Simulation summary

gaseous SiCl2(OMe2)⁺, doublet, cation of: dichloro(dimethyl ether)silicon
functional: ωB97X-D3(BJ)
zero-point energy: 2.366 eV

gaseous BEt2⁻, singlet, anion of: diethylboron
functional: ωB97X-D3(BJ)
zero-point energy: 3.539 eV

gaseous SnCl2(NEtMe), name: dichloro(ethylmethylamido)tin
functional: ωB97X-D3(BJ)
zero-point energy: 3.047 eV

gaseous TiCpMe3⁺, doublet, rearranged, cation of: (cyclopentadienyl)trimethyltitanium
functional: ωB97X-D3(BJ)
zero-point energy: 5.352 eV